Computed values

crystal	space group	system	theory	largest shift of a host atom [Å]
Hf₂CN	R3̄m	neutral interstitial nitrogen, 28 atoms per supercell	PBEsol	0.192
InP	I-4m2	neutral P interstitial, under -1.5% of biaxial strain in the (001) plane, 32-atom cell	PBE	0.920
ordered In₀.₅Ga₀.₅N	P4̄m2	neutral interstitial gallium, 32 atoms per supercell	PBEsol	1.079
GeSiCSn	Pmn21	neutral Sn vacancy, 32-atom cell	PBEsol	0.381
ZnGeP₂	P4̄m2	neutral interstitial lithium, 32 atoms per supercell	PBEsol	0.076
ScTaC₂	R3̄m	neutral interstitial boron, 28 atoms per supercell	PBE	0.418
BiSeI	Pnma	neutral Se interstitial, 24-atom cell	r2SCAN+D3(BJ)	0.754
GaBP2	P3m1	neutral B interstitial, 36-atom cell	PBEsol	0.872
ZrCl₃	P6₃/mcm	neutral interstitial oxygen, 24 atoms per supercell	PBE+D3(BJ)	2.054
CaF2	Fm-3m	neutral H interstitial, 24-atom cell	r2SCAN	0.024
Sn3Ge8C	Pm	neutral H interstitial, 24-atom cell	LDA	1.436
Sc₃InAl₂N₆	P4mm	neutral interstitial nitrogen, 48 atoms per supercell	PBE	0.263
ordered Hf₀.₂₅Zr₀.₇₅O₂	I4̄2m	neutral interstitial zirconium, 24 atoms per supercell	PBE	0.238
Sn3SSe5	P31m	neutral H interstitial, 27-atom cell	r2SCAN+D3(BJ)	0.232
TiMoCo₆	P6̄m2	neutral interstitial hydrogen, 24 atoms per supercell	r2SCAN	0.119
CaLaCu₄Ge₄	C2/m	neutral interstitial lanthanum, 30 atoms per supercell	PBE	4.249
InGaO₃	R3̄	neutral interstitial indium, 40 atoms per supercell	PBE	0.528
SrAl₂Si₂	P3̄m1	neutral interstitial strontium, 30 atoms per supercell	PBEsol	0.216
LuTlSe₂	R3̄m	neutral interstitial copper, 28 atoms per supercell	r2SCAN	0.461
ordered Cd₀.₅Zn₀.₅S	P3m1	neutral interstitial sulfur, 32 atoms per supercell	PBEsol	1.132
phenacite-type Ge₃N₄	-	neutral interstitial hydrogen, 28 atoms per supercell	PBE	0.285
ordered AlSb₀.₂₅P₀.₂₅As₀.₅	Pm	neutral interstitial lithium, 32 atoms per supercell	PBEsol	0.153
cubic Ag₂O	Pn3̄m	neutral interstitial hydrogen, 24 atoms per supercell	PBE	0.861
2H-SiC	P6₃mc	neutral interstitial lithium, 36 atoms per supercell	PBEsol	0.105